At the GFN1-xTB (tight binding) level, CSi3 (P3m1) shows a bulk modulus of 116 GPa. According to PBE, Ag3Li3Sn2 (R3m) (ε_[1-100] = +0.5%, uniaxial) has a volume of 18.2 Å³/atom.